[r²SCAN] La3Ru in Pnma, neutral point defect Va_{La}, La-rich conditions: E_form = 1.6 eV
[r2SCANh] BaHf4N6 in Cmcm: computed band gap E_g = 1.3 eV